Computed values

| compound | space group | system | method | remark | result |
|---|---|---|---|---|---|
| orthorhombic Tm2CrSbO7 | Imma | - | r2SCAN+U | - | compression modulus 202 GPa |
| Ag2InGaTe4 | I-4 | temperature: 600, bands: hse06, carriers: holes, doping: 19 | strained cells' levels (r2SCAN, without spin-orbit coupling) | - | deformation potential E_def of the valence band 2.7 eV |
| triclinic Zr4O7(O2) | P1 | (11-1) surface | DFT (r2SCAN) | - | surface energy per unit area 0.82 J m⁻² |
| WO3 | P6 | (10-10) surface | r2SCAN+U | - | surface energy per unit area 0.45 J m⁻² |
| orthorhombic Sr2CaGa8 | Immm | wavelength: 633, thickness: 10 | DFT (r2SCAN) | - | plasma energy (minimum over polarisation directions) 1.79 eV; ratio of the second-largest to the largest principal plasma energy 0.95; reflectivity at 633 nm 57 %; plasmonic figure of merit −ε′/ε″ at 633 nm 0.00; lightness L* 79; CIELAB red–green component 1 |
| monoclinic ScZr4Os5(100) surface | C2/m | - | DFT (r2SCAN) | - | work function 3.26 eV |
| tetragonal CuNi3O4 | P4122 | - | r2SCAN+U+rVV10 | - | average volume per atom 9.2 Å³/atom |
| tetragonal Sc2Nb2C3 | P4/mmm | - | DFT (r2SCAN) | - | mass density 5.61 g/cm^3; E_hull (compound itself excluded from the hull) 140 meV/atom; atomization energy per atom 6.86 eV atom⁻¹; DOS(EF) 0.38 per eV per atom |
| tetragonal TlCuO | I41/a | - | r2SCAN+U | - | mass density 7.98 g/cm^3; E_hull (compound itself excluded from the hull) 27 meV/atom |
| orthorhombic GdLuO3 | Ibca | - | DFT (r2SCAN) | without scattering by spins | BTE-calculated LTC along the a axis at 300 K using r2SCAN 10.76 W/mK; lattice thermal conductivity along the b axis at 300 K (BTE, r2SCAN) 10.91 W/mK; lattice thermal conductivity along the c axis at 300 K (BTE, r2SCAN) 10.60 W/mK; isotopically pure average lattice thermal conductivity at 300 K (r2SCAN, BTE) 10.80 W/mK; highest principal lattice thermal conductivity (LTC) at 300 K from an r2SCAN phonon BTE calculation 10.91 W/mK |
| tetragonal ThPt2B2C | I4/mmm | - | DFT (r2SCAN) | - | formation energy per atom -0.71 eV atom⁻¹ |
| Co3BeSi4 | C2/m | - | anisotropic Eliashberg theory in PBEsol | - | superconducting transition temperature from anisotropic Eliashberg theory 1.4 K |
| tetragonal CoZnInGa(111) surface | P42nm | NSP calculation | DFT (r2SCAN) | - | surface energy per unit area 1.13 J m⁻² |
| tetragonal ZnSb2 | I4122 | - | Boltzmann equation in r2SCAN+rVV10 | - | off-diagonal fraction κOD/κL at 300 K (BTE, r2SCAN) 3.93 %; mean relative spectral width of the phonon modes at 300 K from Boltzmann transport theory at the r²SCAN level 2.39 % |
| Be4BN2 | P-3m1 | - | DFT (r2SCAN) | - | formation energy per atom -0.67 eV atom⁻¹ |
| Rb3K3BaPb8O12 | R3 | temperature: 300 | Boltzmann equation in PET-MAD, on a structure that the potential relaxed and DFT didn't | - | coherence fraction κC/κL at 300 K (MLIP, BTE) 34.63 %; four-phonon scattering fraction for heat-carrying phonons at 300 K (BTE, MLIP) 7.2 %; mean free path above which phonons carry half of the heat at 300 K (Boltzmann transport, machine-learned potential) 24.6 nm; a-axis lattice thermal conductivity at 300 K (BTE, machine-learned potential) 0.67 W/mK; lattice thermal conductivity along the b axis at 300 K from the Boltzmann transport equation with a machine-learning potential 0.67 W/mK; c-axis lattice thermal conductivity at 300 K from the Boltzmann transport equation with a machine-learned potential 0.64 W/mK |
| Ti7B10N2 | P-6m2 | - | DFT (r2SCAN) | - | formation energy per atom -1.26 eV atom⁻¹ |
| Cu2ZnTiTe4 | I-42m | - | HSE06+D3 | - | net magnetic moment μ 0.00 Bohr magnetons per atom |
| monoclinic Hf2ZrCoNi2InBi2 | Cm | temperature: 300 | Boltzmann equation in PET-MAD, on a structure that the potential relaxed and DFT didn't | - | MLIP-BTE ⟨κ_lat⟩ at 300 K 8.80 W/mK; lattice thermal conductivity (LTC) along the highest-LTC direction, MLFF-based BTE, 300 K 9.77 W/mK; lowest principal lattice thermal conductivity (LTC) at 300 K from a phonon BTE calculation with a machine learning potential (MLP) 8.18 W/mK; κph anisotropy ratio (max/min, 300 K, MLFF + BTE) 1.19; mean lattice contribution to the thermal conductivity at 300 K with all elements monoisotopic (Boltzmann equation, machine-learnt potential) 8.86 W/mK; avg. phonon linewidth/frequency (300 K, BTE, ML potential) 0.76 % |
| trigonal HfRuIr2Ga2 | P-3m1 | - | r2SCAN+rVV10 | - | net magnetic moment μ 0.00 Bohr magnetons per atom |
| tetragonal TiTc2Se | P4/nmm | - | DFT (r2SCAN) | - | compression modulus 73 GPa |
| ErZr3Ru4 | Im-3m | gap: HSE06, wavelength: 365, period: 100, width: 30, height: 150 | Meep, on r2SCAN+U | - | wire-grid PER at 365 nm 41.6 dB; TM transmittance of the wire-grid polarizer at 365 nm 62 % |
| ZnRe2O8 | P-3m1 | - | hybrid DFT (HSE06) | - | valence-band Nv*K* at the HSE06 level 4.3; smallest principal hole effective mass (HSE06) 3.66 m₀; HSE06-calculated hole mass mh along the highest-mass direction 3.92 m₀; min[E_VB1(k) − E_VB2(k)] for the top two valence bands near the VBM (HSE06) 0.00 eV; assured HSE06 complexity factor for holes 3.4; assured m*_DOS,h (HSE06) 6.25 m₀ |
| triclinic Tl2Hg4GaCl9 | P-1 | - | HSEsol | - | theoretical lowest direct bandgap 4.13 eV; theoretical band gap with SOC 3.88 eV; mass density 5.13 g/cm^3; E_hull (compound itself excluded from the hull) 23 meV/atom |